Simulation summary

reaction AlCl3* → AlCl2* + Cl* on Al-terminated γ-TiAl(110) precovered with 6.6 I per nm², simulation cell of 1.37 nm² in the surface plane / RPBE//rev-vdW-DF2 (remark: the surface itself rearranges; the barrier may be far too high, as the path may not begin at the reactant's lowest pose; may include a further rebuilding of the surface) / forward activation barrier from the adsorbed reactant 1.15 eV